First-principles data

[EAM (force field)] AgCu5Al2 (R-3m): wavenumber of the lowest-lying optical phonon at the Brillouin zone centre (negative if imaginary) = 69.72 cm⁻¹
[HSEsol] gamma-cuprous bromide, (111) biaxial strain, ε_∥ = +2%, ε_⊥ = 0: computed band gap E_g = 1.97 eV [experiment: unstrained CuBr (γ, F-43m): band gap 3.08 eV (0 K, direct)]
[DFT (PBE)] HfZr3N4 (hafnium zirconium nitride) (Cmmm), biaxial ε_∥ = -0.8%, (010) plane: maximum first-shell Zr–neighbour separation r_max = 2.335 angstrom, perpendicular strain ε_⊥ along the (010) normal = 0.308 %
[DFT (PBEsol)] PbMgSeTe (R3m): volumetric mass density = 6.770 g/cm³, mean nearest-neighbor separation = 2.908 angstrom, unit-cell parameter a = 4.212 angstrom, lattice constant c = 20.98 angstrom, mean Mg-site bond distance (CN = 6) = 2.881 angstrom
[r2SCAN meta-GGA] Sn2Pb4C3Ge3 (P3m1): volume = 23.7 Å³ per atom
[DFT (PBE)] NaKGeF6 (F-43m): average electron effective mass = 0.68 m₀
[HSEsol] KZrPBr2 (P-6m2): computed minimum vertical band gap = 1.470 eV
[PBE+D3(BJ)] HfSSe (P3m1), +1.5% biaxial strain in the (0001) plane: m_h* (harmonic average over directions) = 0.270 m₀, E(ε) − E(0) = 4.705 meV/atom, mean in-plane stress (negative in compression) = 2.218 GPa
[DFT (PBEsol)] Cr4S3Se3 (R3), under uniaxial strain of -0.8% in the [0001] direction: magnetic moment = 0.00 μB per atom
[DFT-LDA] 3R-gallium(II) selenide, biaxial ε_∥ = +1.2%, (0001) plane: m_h* (harmonic average over directions) = 0.131 m₀, E(ε) − E(0) = 2.221 meV/atom, mean in-plane stress (negative in compression) = 1.376 GPa [experiment: GaSe (phase not stated): hole mass 0.5 m_e (density-of-states, approximate value, p-type, Hall constant)]
[MACE-MPA-0 (machine-learned potential)] KLaSi4 (Pmmm), +1% biaxial strain in the (100) plane: E(ε) − E(0) = 0.962 meV/atom, mean in-plane stress (negative in compression) = 0.672 GPa
[DFT (PBEsol)] CoCu intermetallic (Pmm2), biaxial ε_∥ = -1.5%, (001) plane: maximum first-shell Cu–neighbour separation r_max = 2.601 angstrom, perpendicular strain ε_⊥ along the (001) normal = 1.382 %